1. B2 ZrCo: r²SCAN bare electronic specific heat coefficient γ 2.48 mJ/(mol K²)